First-principles data

| formula | space group | system | theory | result |
|---|---|---|---|---|
| Y$_6$GaBi$_2$ | P31m, #157 | La$_\text{Y}$ (11-fold site), substituted fraction x = 1/18 | r²SCAN | cell length a 8.346 angstrom; lattice constant c 4.335 angstrom; doped-site bond distance d$_{avg}$, averaged over the 11 nearest neighbours 3.530 angstrom; volume change per atom 0.762 % |
| 1T-platinum ditelluride | - | Sc$_\text{Pt}$, substituted fraction x = 1/9 | GGA-PBEsol | cell length a 4.036 angstrom; lattice constant c 5.318 angstrom; doped-site bond distance d$_{avg}$, averaged over the 6 nearest neighbours 2.811 angstrom; volume change per atom 2.560 % |
| Ga$_2$Se$_3$ (gallium(III) selenide) | I4$_1$md, #109 | - | HSE | cell length a 7.138 angstrom; lattice constant c 11.20 angstrom |
| LaRh3B | Pm-3m | Al substituting for B, 25% Al | r²SCAN | cell length a 4.335 angstrom; doped-site bond distance d$_{avg}$, averaged over the 6 nearest neighbours 2.335 angstrom; volume change per atom 5.418 % |